First-principles data

HSE06 gives Cs5LiSbAs in R3m a CBM effective mass of 0.20 m_0.
vdW-DF2 predicts that BiSb3As4Se4 in Cm, monoclinic has a V/N of 31.7 A^3/atom.
r²SCAN+SOC gives W5MoN6 in P3m1 (+2% biaxial strain in the (0001) plane, other dimensions held) a mean density of states in a window of roughly ±0.4 eV centred on E_F of 0.675 states/eV per atom.
optB88-vdW gives CdI2-type SiS2 an elastic stiffness c33 of 40.27 GPa, an elastic stiffness c44 of 11.55 GPa and a Voigt-Reuss-Hill Poisson ratio ν_VRH of 0.225.
HSE06 gives CeNiSi in P6_3/mmc, hexagonal (on the lattice of CeNiGe) a theoretical energy gap of 0.47 eV.
PBEsol predicts that Cd3ZnS2Te2 in Pmm2, orthorhombic has a bulk modulus B of 53 GPa.
MACE-MPA-0 (machine-learned potential) gives In4Al2N5P in P3m1, trigonal (remark: doubtful: it includes the strain energy of another functional's geometry) a formation energy of -0.30 eV atom⁻¹.
r2SCAN gives Li2SrPH in Cmcm, orthorhombic an orientationally averaged effective hole mass (harmonic average) of 0.475 m_0.